First-principles data

At the DFT (PBE) level, the (110) facet of beta-Lu₂Si₂O₇ (10.7 Å slab) shows a mean nearest-neighbor separation of 1.742 Å, a vertical distance between the film's topmost and bottommost nuclei of 9.627 Å and a minimum nearest-neighbour distance of 1.628 Å.